Simulation summary

DFT-r2SCAN predicts that Mg8IrPd2 [#71] has an electric field gradient (EFG) Vzz at palladium nuclei of 1.42 ×10²¹ V/m², an asymmetry parameter η of the Pd EFG tensor of 0.91, an unsigned quadrupole coupling constant (QCC) of Pd of 22.7 MHz and a maximum palladium nuclear quadrupole resonance (NQR) frequency of 6.10 MHz.
DFT-r2SCAN gives Y5Zn2Ga [#140] an Y 4d electron count per atom (filled states) of 2.1, a centroid of the occupied Y 4d PDOS (EF = 0) of -1.30 eV, a Zn 3d electron count per atom (filled states) of 9.9, a centroid of the occupied Zn 3d PDOS (EF = 0) of -7.18 eV, a Ga 4s electron count per atom (filled states) of 1.2 and a centroid of the occupied Ga 4s PDOS (EF = 0) of -6.11 eV.